Simulation summary

At the r2SCAN molecular dynamics level, the recoil ejection of AlF from the surface of F/Al(110) at a coverage of 6.7 atoms/nm² (8.25 eV of recoil energy imparted along the outward normal to the entire AlF moiety, attached via 4 Al–F bonds with its Al lying 1.64 Å beneath the topmost atom, 0.90 nm² simulation cell, 0 K, single run) shows a kinetic energy of the AlF along the normal (at 9.04 fs) of 6.78 eV, a kinetic energy of the AlF along the normal (at 21.25 fs) of 3.25 eV, a kinetic energy of the AlF along the normal (at 37.35 fs) of 1.18 eV, a kinetic energy of the AlF along the normal (at 63.5 fs) of 0.80 eV and a kinetic energy of the AlF along the normal (at 92.76 fs) of 0.66 eV.